With r2SCAN meta-GGA, we obtain for the calcium iron oxide Ca5Fe6O14 (space group Cmc21) a computed band-gap energy of 2.0 eV.